* BrRhTe, S dopant on a Br site (S_{Br}) in a sheet, sublattice concentration 1/12: DFT-PBEsol substitution energy 0.92 eV
* Al4CuNi2(11-20) surface in R3m, 6.9-Å-thick slab: DFT-r2SCAN mean nearest-neighbour distance 2.391 Å, z_max − z_min of the slab's atomic positions 5.691 Å, shortest nearest-neighbor distance 2.309 Å
* BaCaGa2Zn2 in P-3m1, Al dopant on a Ga site (Al_{Ga}), sublattice concentration 1/8: DFT (LDA) (remark: doubtful: it includes the strain energy of another functional's geometry) substitution energy 0.47 eV
* C3Ta2Ti in Pmmm: DFT-HSE06 density of states within about 0.4 eV of the Fermi energy 0.244 states/eV per atom